Simulation summary

| Compound | System | Theory | Remark | Mean length of the stretching bonds [Å] |
|---|---|---|---|---|
| (110)-oriented silicon with hydrogen surface termination outside the reaction site | band of the Si-H stretch of SiH bonded to three Si (3 modes per cell) at the reacting site before the step SiHCl3(g) → SiHCl2* + Cl* (at two bonded surface atoms (bare Si and bare Si)), supercell cross-section 1.3 nm² | PBEsol | - | 1.509 |
| amorphous SiO$_{2}$ surface with 4.1 OH groups per nm² | band of the C-H stretch of CH2 bonded to C and N (the lower in wavenumber of 2 such; one mode per cell) at the reacting site after the step O-H* + O-Hf(NEtMe)3* → (O)2Hf(NEtMe)2* + HNEtMe (earlier: Hf(NEtMe)4 binds at O-H and loses NEtMe as HNEtMe), supercell cross-section 1.5 nm² | rev-vdW-DF2 | one small patch, and a learned potential made the glass; the product may have lower forms | 1.110 |
| β-Si3N4(0001) with 6.0 NH2 and 6.0 NH per nm² | band of the N-H stretch of hydrogen-bonded NH bonded to two Si (the higher in wavenumber of 2 such; one mode per cell) at the reacting site after the step N-H* + Si(nPr)Cl3 → N-Si(nPr)Cl2* + HCl, 1.5 nm² cell | rev-vdW-DF2 | the product may have lower forms | 1.038 |